Simulation summary

InGaZnO4 (P2/m), S on O's site, Ga and Zn ordered in rows, charge +3, spin 1/2, on the O site with 3 In and 1 Zn at a mean 2.12 Å, about C1 symmetry, nucleus: O with 2 Zn at 1.85 to 1.97 Å and 1 Ga at 1.86 Å, 3.37 Å from the atom with the most spin
functional: r2SCAN on HSE06 geometries
remark: this charge is never the stable one; in a test radical the isotropic part was over 25% off the all-electron value
isotropic hyperfine interaction with the oxygen-17 nucleus: -13.4 MHz
¹⁷O dipolar hyperfine coupling T (A∥ = a_iso + 2T): -7.40 MHz

α-quartz silica (P3_221, trigonal), boron-vacancy pair (B_Si–V_O), charge 0, spin 1/2, about C1 symmetry, nucleus: O with 2 Si at 1.61 to 1.62 Å, 1.62 Å from the atom with the most spin, the lower in isotropic coupling's size of 2 such
functional: HSE06
isotropic hyperfine interaction with the oxygen-17 nucleus: -91.5 MHz
¹⁷O dipolar hyperfine coupling T (A∥ = a_iso + 2T): -7.24 MHz
¹⁷O C_Q: -5.50 MHz
η_Q: 0.19
integrated spin magnetization in the atom's Voronoi volume: 0.053 electrons
s-projected spin magnetization within the atom's PAW sphere: 0.010 electrons